Calculated properties

| Crystal | Space group | System | Method | Remark | Result |
|---|---|---|---|---|---|
| corundum (Al₂O₃) | - | Cr_Al center | DFT-r2SCAN | - | unpaired electron number in the q = +3 state 0.0; unpaired electron number in the q = +2 state 1; unpaired electron number in the q = +1 state 2; unpaired electron number in the q = 0 state 3; unpaired electron number in the q = -1 state 4; unpaired electron number in the q = -2 state 5 |
| zinc-blende GeSi | - | Ni_Ge center | DFT-r2SCAN | - | unpaired electron number in the q = 0 state 0.0; unpaired electron number in the q = -1 state 1; unpaired electron number in the q = -2 state 0.0; local magnetic moment on the Ni atom in charge state -1, within its PAW sphere 0.34 μ_B |
| alpha-GaN | - | Li_Ga–Sn_Ga, charge 0, C1 symmetry, local vibrational mode: the highest of 5, mostly of atoms other than the defect's Li, in a phonon gap | DFT-r2SCAN | its lab check passed, but had no case like this | vibrational frequency in the harmonic approximation 503 cm-1 |
| gallium zinc oxide (amorphous, 1 Ga per 1 Zn) | - | O atom (bonded to 2 Ga and 1 Zn at 1.86 to 1.93 Å), defect-free, quenched sample 2 | DFT-r2SCAN | such values missed their lab check; a learned potential made the glass | electric quadrupole coupling constant C_Q of the O-17 nucleus 4.81 MHz; ηQ 0.45 |
| single Ir atom on freestanding 1H-NbS₂ monolayer with an S divacancy formed by removing the top and bottom S atoms of one column | - | - | RPBE on rev-vdW-DF2 geometries | the same calculation in r2SCAN+rVV10 missed its lab check | maximum binding energy over all sites, relative to the free atom (positive = bound) 6.89 eV; penetration transition-state energy vs. free atom -5.19 eV; energy relative to an adatom on the pristine sheet at its deepest site -2.18 eV; energy at the top of the pass-through path measured from the adatom state on the pristine monolayer -0.48 eV |
| neutral P atom interacting with a neutral Tc atom in vacuum | - | lowest electronic state found, relative to the separate atoms | scalar-relativistic LDA | not checked against measurements | interaction energy at a separation of 0.5 Å 1195.8 eV; interaction energy at a separation of 0.6 Å 683.1 eV; interaction energy at a separation of 0.7 Å 416.4 eV; interaction energy at a separation of 0.8 Å 261.1 eV; interaction energy at a separation of 0.9 Å 162.8 eV; interaction energy at a separation of 1 Å 99.08 eV |
| formation of the CrBr⁺/O⁻ ion pair in electron collisions with free CrOBr molecules | - | - | PBE0-D3(BJ)//ωB97X-D3(BJ) | not checked against measurements | thermodynamic threshold (T = 0 K) 11.48 eV |
| clean W(110) surface | - | surface W atom (bonded to 10 W, and to S of the adsorbate; level with the adsorbate-free surface's top heavy atom) beside intact adsorbed thiophene, coverage 0.88 per nm² | PBEsol ΔSCF on r²SCAN+rVV10 geometries | its lab check passed, but had no case like this; at best metastable, as a reacted form is lower | W 4f7/2 binding energy (referenced to the Fermi level, calibrated to one measured line) 31.08 eV; W 4f7/2 relative binding energy (substrate line set to zero) -0.31 eV |
| clean Ru(0001) surface | - | reaction Ru(EtCp)2 → C14H17Ru* + H* (by C-H scission; Ru(EtCp)2 = bis(ethylcyclopentadienyl)ruthenium) at a full inhibitor layer of 1,2,4-triazole (bound by triazole → C2H3N3*; 3.8 per nm²), less one molecule per cell,, 1.57 nm² cell | r²SCAN+rVV10 | - | QTAIM charge of the reacting C atom at the transition state -0.28 e; QTAIM charge of the reacting H atom at the transition state 0.01 e |
| Ir | Fm3̄m | freestanding (110) thin film (t = 2.32 nm), 17 atomic layers, 300 K, current along [1-10] | RPBE on rescaled r²SCAN geometries | not checked against measurements | ballistic conductance per unit width at E − EF = -0.2 eV 42.8 G₀/nm; ballistic conductance per unit width at E − EF = -0.1 eV 44.6 G₀/nm; ballistic conductance per unit width at E − EF = +0.1 eV 47.3 G₀/nm; ballistic conductance per unit width at E − EF = +0.2 eV 48.3 G₀/nm |
| amorphous HfO2 with 6.7 OH per nm² | - | reaction O-H* + EtI → O-C2H5* + HI (EtI = iodoethane), 1.19 nm² cell | optB88-vdW//r²SCAN+rVV10 | r2SCAN+rVV10 missed its lab check on barriers; one patch of a glass that a learned potential made; the saddle may be that of another motion | activation energy from the adsorbed state 1.08 eV; apparent barrier (transition state vs. separated reactants) 0.18 eV; maximum activation energy from any minimum along the reaction path 1.05 eV |
| SiO₂/Si(111) heterostructure | - | interface 2 | HISS | one small model of the interface; the same calculation in HSE06 missed its lab check | height of the Si valence band maximum above that of amorphous SiO₂ 4.15 eV; CB offset for electrons in silicon at the barrier of amorphous SiO₂, EC(a-SiO₂) − EC(Si) 2.99 eV |
| gaseous C6F5 | - | name: pentafluorophenyl radical | ωB97M-V//ωB97X-D3(BJ) | a ground state's spin is unsure; spin-contaminated | energy change on structural relaxation of the cation after vertical ionization -0.35 eV |
| reaction MoCp2* → Mo(cyclo[CCHCHCHCH])(Cp)* + H* on Mo(111) | - | - | harmonic transition-state theory on r²SCAN+rVV10//rev-vdW-DF2 | the same calculation in rev-vdW-DF2 missed its lab check on barriers | base-10 logarithm of the forward reaction rate constant in s⁻¹ at 200 °C 6.5; base-10 logarithm of the forward reaction rate constant in s⁻¹ at 300 °C 7.7; base-10 logarithm of the forward reaction rate constant in s⁻¹ at 400 °C 8.6; log10 of the site-normalized backward rate constant in s⁻¹ at unit coverages, 300 °C 4.7 |
| the gas-phase reaction Hf(OH) → Hf + OH | - | - | a collision-limit estimate on r²SCAN-D4//PBE0-D3(BJ) | not checked against measurements; spin-orbit coupling is treated only roughly | log10(k∞,max/s⁻¹) at 200 °C -42.6; log10(k∞,max/s⁻¹) at 300 °C -32.5; log10(k∞,max/s⁻¹) at 400 °C -25.4 |
| MoOBr⁻ formation by electron attachment to gas-phase MoOBr₂ with loss of a neutral bromine atom | - | - | PBE0-D3(BJ)//ωB97X-D3(BJ) | not checked against measurements; a ground state's spin is unsure | thermodynamic threshold (T = 0 K) 2.47 eV |